Within r²SCAN+rVV10, RhZrTe2 (P2_1/c, no. 14) is found to have a states at Fermi level with spin-orbit coupling of 0.69 per eV per atom. Within r2SCAN meta-GGA, Sc3Ni2PdSn3 (P-62m, no. 189) is found to have a states at Fermi level with spin-orbit coupling of 0.34 per eV per atom. Ba2ZnBi6 (C2/m, no. 12) was studied in r²SCAN+rVV10, where its states at Fermi level with spin-orbit coupling equals 0.46 per eV per atom. Within r2SCAN meta-GGA, Y7Ir2Bi2 (Imm2, no. 44) is found to have a states at Fermi level with spin-orbit coupling of 0.55 per eV per atom. NiAs-type CoSb was studied in r2SCAN meta-GGA, where its states at Fermi level with spin-orbit coupling equals 0.50 per eV per atom. Within r2SCAN meta-GGA, Ni8Pt2Cu (C2/m, no. 12) is found to have a states at Fermi level with spin-orbit coupling of 1.03 per eV per atom and a cohesive energy with spin-orbit coupling of 4.63 eV/atom. Within r²SCAN+rVV10, MnHf3Te8 (R-3m, no. 166) is found to have a states at Fermi level with spin-orbit coupling of 0.30 per eV per atom. Within r2SCAN meta-GGA, A15 W is found to have a states at Fermi level with spin-orbit coupling of 0.32 per eV per atom and a cohesive energy with spin-orbit coupling of 7.50 eV/atom. In experiments on W (bcc, Im-3m), the cohesive energy is 8.9 eV per atom. TlSn2Te3 (Immm, no. 71) was studied in r²SCAN+rVV10, where its states at Fermi level with spin-orbit coupling equals 0.48 per eV per atom. Within r2SCAN meta-GGA, WMn2Ni9 (P4/mmm, no. 123) is found to have a states at Fermi level with spin-orbit coupling of 0.55 per eV per atom and a cohesive energy with spin-orbit coupling of 4.73 eV/atom. La2ScSb2 (P4/mbm, no. 127) was studied in r²SCAN+rVV10, where its states at Fermi level with spin-orbit coupling equals 0.85 per eV per atom. CaBiCr2O8 (F222, no. 22) was studied in r²SCAN+U, where its states at Fermi level with spin-orbit coupling equals 0.12 per eV per atom.